Simulation summary

At the r2SCAN level, NaMgPb (No. 129) shows a reflectance contrast between polarisations at 300 nm of 6 points.